Simulation summary

At the harmonic transition-state theory on rev-vdW-DF2 level, *MoBr₂ → *MoBr + *Br over Mo(111) (remark: this method missed its lab check on barriers; the saddle is mainly another motion than the bond's breaking) shows a 200 °C forward rate constant, log10(k/s⁻¹) of 10.4, a 300 °C forward rate constant, log10(k/s⁻¹) of 10.8, a 400 °C forward rate constant, log10(k/s⁻¹) of 11.1 and a log10 of the reverse rate coefficient in s⁻¹ per surface site at 300 °C, for unit coverages of the reacting species of 9.2.
According to harmonic transition-state theory on rev-vdW-DF2, *CH₃CHC → *CH₂CHC + *H over Ir(111) (remark: this method missed its lab check on barriers) has a 200 °C forward rate constant, log10(k/s⁻¹) of 5.5, a 300 °C forward rate constant, log10(k/s⁻¹) of 6.7, a 400 °C forward rate constant, log10(k/s⁻¹) of 7.6 and a log10 of the reverse rate coefficient in s⁻¹ per surface site at 300 °C, for unit coverages of the reacting species of 6.7.
At the harmonic transition-state theory on RPBE//rev-vdW-DF2 level, CH₃C(C)CHC(C)CH₃(ads) → CH₃C(C)CH(ads) + CH₃CC(ads) on N-covered Ru(0001), initial N coverage 3.9 atoms nm⁻² (1.02 nm² surface supercell) (remark: the layer rearranges into a higher form than its reference, and a lower one may exist; the search may have missed a lower arrangement of the layer) shows a 200 °C forward rate constant, log10(k/s⁻¹) of -1.3, a 300 °C forward rate constant, log10(k/s⁻¹) of 1.3, a 400 °C forward rate constant, log10(k/s⁻¹) of 3.1 and a log10 of the reverse rate coefficient in s⁻¹ per surface site at 300 °C, for unit coverages of the reacting species of 6.0.
At the harmonic transition-state theory on optB88-vdW//rev-vdW-DF2 level, the dissociation of adsorbed ZnCl₂ into adsorbed ZnCl and Cl on Zn-precovered Rh(111) (11.9 Zn atoms per nm²) (1.01 nm² surface supercell) (remark: the same calculation in rev-vdW-DF2 missed its lab check on clean surfaces' barriers; the surface itself rearranges; an adsorbed state may be short-lived) shows a 200 °C forward rate constant, log10(k/s⁻¹) of 12.2, a 300 °C forward rate constant, log10(k/s⁻¹) of 12.2 and a 400 °C forward rate constant, log10(k/s⁻¹) of 12.2.
According to harmonic transition-state theory on rev-vdW-DF2, the reaction MoOCl4* + SiCl3* → MoOCl3* + SiCl4* on Si-terminated hexagonal MoSi2(10-11) (remark: this method missed its lab check on barriers; further bonds break past the saddle) has a log10 of the forward reaction rate per site in s⁻¹ at unit coverages and 200 °C of 4.2, a log10 of the forward reaction rate per site in s⁻¹ at unit coverages and 300 °C of 5.8, a log10 of the forward reaction rate per site in s⁻¹ at unit coverages and 400 °C of 6.9 and a log10 of the reverse rate coefficient in s⁻¹ per surface site at 300 °C, for unit coverages of the reacting species of 4.6.